Simulation summary

Q: What does r²SCAN+rVV10 give for non-crystalline Ti<sub>0.36</sub>Ta<sub>0.26</sub>Y<sub>0.2</sub>Zr<sub>0.18</sub>O<sub>2.03</sub> (remark: a learned potential made the glass)?
A: The volumetric mass density is 5.836 g cm⁻³, the E is 130 GPa, the average coordination number of the cations is 6.21, the bond length averaged over all bonds is 2.077 Å and the formation energy per atom (E<sub>form</sub>) is -3.43 eV atom⁻¹.

Task: estimate the r²SCAN+rVV10 result for non-crystalline Ge<sub>0.43</sub>Se<sub>0.4</sub>Te<sub>0.17</sub> (remark: a learned potential made the glass).
Answer: volumetric mass density 4.820 g cm⁻³, E 23.6 GPa, mean coordination number 2.86, bond length averaged over all bonds 2.514 Å and formation energy per atom (E<sub>form</sub>) -0.0972 eV atom⁻¹

Q: What does r²SCAN with HSE06's shift give for non-crystalline Si<sub>0.66</sub>Ca<sub>0.34</sub>O<sub>1.66</sub> (remark: a learned potential made the glass)?
A: The computed Tauc gap is 6.46 eV and the refractive index at 633 nm is 1.584.

Task: estimate the r²SCAN with HSE06's shift result for non-crystalline silicon-carbon-nitrogen (59 at.% Si, 5 at.% C and 36 at.% N, density 2.618 g/cm³) (remark: a learned potential made the glass; this method failed a lab check: refractive index).
Answer: refractive index at 633 nm 2.927

Q: What does r²SCAN with HSE06's shift give for non-crystalline Al<sub>0.78</sub>Mg<sub>0.22</sub>O<sub>x</sub> (remark: a learned potential made the glass)?
A: The computed Tauc gap is 5.24 eV and the refractive index at 633 nm is 1.664.

Q: What does r²SCAN with HSE06's shift give for non-crystalline Ta<sub>0.36</sub>Al<sub>0.35</sub>Hf<sub>0.29</sub>O<sub>2</sub> (remark: a learned potential made the glass)?
A: The computed Tauc gap is 4.96 eV and the refractive index at 633 nm is 1.964.

Q: What does r²SCAN give for non-crystalline Al<sub>0.5</sub>Ta<sub>0.36</sub>Si<sub>0.14</sub>O<sub>1.93</sub> (remark: a learned potential made the glass)?
A: The formation energy per atom (ΔE<sub>f</sub>) is -3.014 eV atom⁻¹.

Task: estimate the r²SCAN+rVV10 result for non-crystalline In<sub>0.31</sub>Sn<sub>0.29</sub>Zn<sub>0.21</sub>Hf<sub>0.19</sub>O<sub>1.64</sub> (remark: a learned potential made the glass).
Answer: volumetric mass density 7.137 g cm⁻³, E 125 GPa, average coordination number of the cations 5.58, bond length averaged over all bonds 2.093 Å and formation energy per atom (E<sub>form</sub>) -2.15 eV atom⁻¹

Task: estimate the r²SCAN+rVV10 result for non-crystalline CH (atomic ratio C:H = 58:42, density 2.018 g/cm³) (remark: a learned potential made the glass).
Answer: E 167 GPa, mean coordination number 3.48, bond length averaged over all bonds 1.486 Å, formation energy per atom (E<sub>form</sub>) 0.172 eV atom⁻¹ and pressure (−Tr(σ)/3) 12 GPa

Task: estimate the r²SCAN with HSE06's shift result for non-crystalline Te<sub>0.52</sub>Si<sub>0.36</sub>Ge<sub>0.06</sub>Sb<sub>0.06</sub> (remark: a learned potential made the glass; this method failed a lab check: Tauc gap, between like materials).
Answer: computed Tauc gap 0.935 eV

Q: What does r²SCAN give for amorphous Si64Al19Li17 oxide (remark: a learned potential made the glass)?
A: The static dielectric constant is 5.44.

Q: What does r²SCAN+rVV10 give for amorphous Al54Ti46 oxide (remark: a learned potential made the glass)?
A: The volumetric mass density is 3.551 g cm⁻³, the E is 141 GPa, the average coordination number of the cations is 5.12, the bond length averaged over all bonds is 1.877 Å and the formation energy per atom (E<sub>form</sub>) is -3.25 eV atom⁻¹.

Task: estimate the r²SCAN with HSE06's shift result for non-crystalline Hf<sub>0.85</sub>Ti<sub>0.08</sub>Ta<sub>0.07</sub>O<sub>x</sub> (remark: a learned potential made the glass).
Answer: computed Tauc gap 4.68 eV and refractive index at 633 nm 2.114

Q: What does r²SCAN give for a-Fe<sub>0.66</sub>Ni<sub>0.14</sub>P<sub>0.1</sub>Sc<sub>0.1</sub> (remark: a learned potential made the glass)?
A: The volumetric mass density is 6.827 g cm⁻³, the mean coordination number is 12.3, the bond length averaged over all bonds is 2.625 Å and the formation energy per atom (E<sub>form</sub>) is -0.111 eV atom⁻¹.

Q: What does r²SCAN give for non-crystalline tin zinc indium oxide (Zn/(Sn+Zn+In) = 0.34, In/(Sn+Zn+In) = 0.25) (remark: a learned potential made the glass)?
A: The static dielectric constant is 16.1.

Task: estimate the r²SCAN result for non-crystalline Si<sub>3</sub>H (density 1.991 g/cm³) (remark: a learned potential made the glass).
Answer: static dielectric constant 11.5

Task: estimate the r²SCAN with HSE06's shift result for non-crystalline S<sub>0.65</sub>Ge<sub>0.35</sub> (remark: a learned potential made the glass; this method failed a lab check: Tauc gap, between like materials).
Answer: computed Tauc gap 2.38 eV

Q: What does r²SCAN give for non-crystalline Hf<sub>0.62</sub>Y<sub>0.23</sub>Ti<sub>0.15</sub>O<sub>1.89</sub> (remark: a learned potential made the glass)?
A: The static dielectric constant is 21.0.

Q: What does r²SCAN+rVV10 give for non-crystalline zirconium hafnium oxide (Zr<sub>0.94</sub>Hf<sub>0.06</sub>O<sub>2</sub>) (remark: a learned potential made the glass)?
A: The volumetric mass density is 5.757 g cm⁻³, the E is 138 GPa, the average coordination number of the cations is 6.57, the bond length averaged over all bonds is 2.132 Å and the formation energy per atom (E<sub>form</sub>) is -3.66 eV atom⁻¹.

Task: estimate the r²SCAN+rVV10 result for non-crystalline Se<sub>0.68</sub>Sb<sub>0.23</sub>Ge<sub>0.09</sub> (remark: a learned potential made the glass).
Answer: volumetric mass density 4.805 g cm⁻³, E 16.1 GPa, mean coordination number 2.49 and formation energy per atom (E<sub>form</sub>) -0.149 eV atom⁻¹

Task: estimate the r²SCAN result for non-crystalline hafnium zirconium oxynitride (Hf<sub>0.73</sub>Zr<sub>0.27</sub>O<sub>1.742</sub>N<sub>0.172</sub>) (remark: a learned potential made the glass).
Answer: static dielectric constant 21.1

Q: What does r²SCAN with HSE06's shift give for non-crystalline Si<sub>0.62</sub>Na<sub>0.31</sub>Zr<sub>0.07</sub>O<sub>1.54</sub> (remark: a learned potential made the glass)?
A: The computed Tauc gap is 6.12 eV and the refractive index at 633 nm is 1.530.

Task: estimate the r²SCAN+rVV10 result for non-crystalline Se<sub>0.58</sub>Ge<sub>0.14</sub>S<sub>0.14</sub>Te<sub>0.14</sub> (remark: a learned potential made the glass).
Answer: volumetric mass density 4.180 g cm⁻³, E 13.2 GPa, mean coordination number 2.30, bond length averaged over all bonds 2.390 Å and formation energy per atom (E<sub>form</sub>) -0.0432 eV atom⁻¹

Q: What does HSE06 give for non-crystalline Al<sub>0.5</sub>La<sub>0.5</sub>O<sub>x</sub> (remark: a learned potential made the glass)?
A: The computed band gap (tail states included) is 5.06 eV.

Task: estimate the r²SCAN+rVV10 result for non-crystalline Hf<sub>0.48</sub>Al<sub>0.25</sub>La<sub>0.16</sub>Ti<sub>0.11</sub>O<sub>1.79</sub> (remark: a learned potential made the glass).
Answer: volumetric mass density 6.884 g cm⁻³, E 127 GPa, average coordination number of the cations 5.89, bond length averaged over all bonds 2.103 Å and formation energy per atom (E<sub>form</sub>) -3.58 eV atom⁻¹

Task: estimate the r²SCAN result for non-crystalline Zr<sub>0.69</sub>Mg<sub>0.31</sub>O<sub>1.69</sub> (remark: a learned potential made the glass).
Answer: static dielectric constant 21.0

Task: estimate the r²SCAN+rVV10 result for amorphous Si65B35 oxynitride with 54% N (remark: a learned potential made the glass).
Answer: volumetric mass density 2.516 g cm⁻³, E 135 GPa, average coordination number of the cations 3.62, bond length averaged over all bonds 1.623 Å and formation energy per atom (E<sub>form</sub>) -1.74 eV atom⁻¹

Task: estimate the r²SCAN with HSE06's shift result for amorphous As26Ge13Se35S26 (remark: a learned potential made the glass; this method failed a lab check: Tauc gap, between like materials).
Answer: computed Tauc gap 1.94 eV

Task: estimate the r²SCAN with HSE06's shift result for non-crystalline Y<sub>0.7</sub>Al<sub>0.11</sub>Zr<sub>0.1</sub>Hf<sub>0.09</sub>O<sub>1.59</sub> (remark: a learned potential made the glass).
Answer: computed Tauc gap 5.46 eV and refractive index at 633 nm 1.993

Q: What does r²SCAN with HSE06's shift give for non-crystalline Te<sub>0.57</sub>Ge<sub>0.29</sub>Si<sub>0.14</sub> (remark: a learned potential made the glass)?
A: The refractive index at 1550 nm is 3.899.

Q: What does HSE06 give for non-crystalline Mg<sub>0.5</sub>Si<sub>0.3</sub>Al<sub>0.1</sub>Ta<sub>0.1</sub>O<sub>1.5</sub> (remark: a learned potential made the glass)?
A: The computed band gap (tail states included) is 5.12 eV.

Q: What does r²SCAN give for non-crystalline Sn<sub>0.66</sub>Ga<sub>0.19</sub>Mg<sub>0.08</sub>W<sub>0.07</sub>O<sub>1.9</sub> (remark: a learned potential made the glass)?
A: The static dielectric constant is 14.8.